First-principles data

Calculations on trigonal SrLaNi2P2 [P-3m1] with r²SCAN yield a mean Bader basin volume (Sr) of 18.3 Å³, a mean Bader basin volume (La) of 20.6 Å³, a mean Bader basin volume (Ni) of 16.0 Å³ and a mean Bader basin volume (P) of 23.1 Å³. Calculations on MgFeRh2 [P4/mmm] with r²SCAN yield a mean Bader basin volume (Mg) of 4.8 Å³, a mean Bader basin volume (Fe) of 11.1 Å³ and a mean Bader basin volume (Rh) of 19.8 Å³. Calculations on orthorhombic BaSrAuGeSi2 [Fmmm] with r²SCAN yield a mean Bader basin volume (Ba) of 26.5 Å³, a mean Bader basin volume (Sr) of 20.6 Å³, a mean Bader basin volume (Au) of 30.8 Å³, a mean Bader basin volume (Ge) of 27.3 Å³ and a mean Bader basin volume (Si) of 23.9 Å³. Calculations on orthorhombic NbWNi6 [Pmm2] with r²SCAN yield a mean Bader basin volume (Nb) of 12.2 Å³, a mean Bader basin volume (W) of 13.7 Å³ and a mean Bader basin volume (Ni) of 11.4 Å³. With r²SCAN+U, we obtain for triclinic Co(VO)2(PO4)2·4H2O [P-1] a mean Bader basin volume (Co) of 9.1 Å³, a mean Bader basin volume (V) of 8.1 Å³, a mean Bader basin volume (H) of 1.7 Å³, a mean Bader basin volume (P) of 2.7 Å³ and a mean Bader basin volume (O) of 15.4 Å³. With r²SCAN+rVV10, we obtain for K2CuP [Cmcm] a mean Bader basin volume (K) of 21.8 Å³, a mean Bader basin volume (Cu) of 22.8 Å³ and a mean Bader basin volume (P) of 35.4 Å³. With r²SCAN+rVV10, we obtain for C12H9O3PSe [R3c] a mean Bader basin volume (C) of 11.8 Å³, a mean Bader basin volume (H) of 6.2 Å³, a mean Bader basin volume (P) of 8.2 Å³, a mean Bader basin volume (O) of 14.4 Å³ and a mean Bader basin volume (Se) of 39.0 Å³. Calculations on orthorhombic ScPd2Sb [Pmmn] with r²SCAN yield a mean Bader basin volume (Sc) of 10.6 Å³, a mean Bader basin volume (Pd) of 19.0 Å³ and a mean Bader basin volume (Sb) of 22.1 Å³. Calculations on triclinic SrCo2(AsO4)2 [P-1] with r²SCAN+U yield a mean Bader basin volume (Sr) of 17.3 Å³, a mean Bader basin volume (Co) of 9.8 Å³, a mean Bader basin volume (As) of 7.6 Å³ and a mean Bader basin volume (O) of 14.4 Å³. With r²SCAN, we obtain for La8RhIrPt2 [P2/m] a mean Bader basin volume (La) of 30.0 Å³, a mean Bader basin volume (Rh) of 37.1 Å³, a mean Bader basin volume (Ir) of 39.5 Å³ and a mean Bader basin volume (Pt) of 40.9 Å³. Calculations on C12H9BrCl3NO [P-1] with r²SCAN+rVV10 yield a mean Bader basin volume (C) of 9.9 Å³, a mean Bader basin volume (H) of 5.4 Å³, a mean Bader basin volume (O) of 16.2 Å³, a mean Bader basin volume (N) of 15.2 Å³, a mean Bader basin volume (Br) of 37.2 Å³ and a mean Bader basin volume (Cl) of 29.3 Å³. With r²SCAN+rVV10, we obtain for tetragonal BaAlBi2 [P4/nmm] a mean Bader basin volume (Ba) of 30.7 Å³, a mean Bader basin volume (Al) of 15.1 Å³ and a mean Bader basin volume (Bi) of 46.5 Å³. Calculations on Mg2Ag3Al [Cmmm] with r²SCAN yield a mean Bader basin volume (Mg) of 6.1 Å³, a mean Bader basin volume (Ag) of 26.5 Å³ and a mean Bader basin volume (Al) of 12.1 Å³. Calculations on monoclinic YPd2Sn [P21/m] with r²SCAN yield a mean Bader basin volume (Y) of 14.4 Å³, a mean Bader basin volume (Pd) of 21.2 Å³ and a mean Bader basin volume (Sn) of 21.5 Å³. With r²SCAN+U, we obtain for tetragonal Rb2CoV2O7 [P-421m] a mean Bader basin volume (Rb) of 26.1 Å³, a mean Bader basin volume (Co) of 12.1 Å³, a mean Bader basin volume (V) of 7.8 Å³ and a mean Bader basin volume (O) of 18.2 Å³. With r²SCAN, we obtain for hexagonal CaMn2Ga9 [P6/mmm] a mean Bader basin volume (Ca) of 16.0 Å³, a mean Bader basin volume (Mn) of 12.8 Å³ and a mean Bader basin volume (Ga) of 18.9 Å³.